Computed values

According to DFT-HSE06, the (110) surface of ThNiSi in I41md (7.1 Å film) (remark: doubtful: it includes the strain energy of another functional's geometry) has a specific surface energy of 1.63 J/m^2.

According to HISS, a Pd_Se^× center (3-fold site) in a sheet of Pd2 Se3 (supercell of 20 atoms) has an electron affinity χ of 4.60 eV.